DFT results

r2SCAN+rVV10 gives the (010) surface plane of Al2 Cu2 Ni1 (Cm) (3.5 Å film) an E_surf of 1.99 J m-2.
HSE12s predicts that the (010) surface of NbFeGe (Pnma) (7.6 Å film) (remark: doubtful: it includes the strain energy of another functional's geometry) has an E_surf of -0.83 J m-2.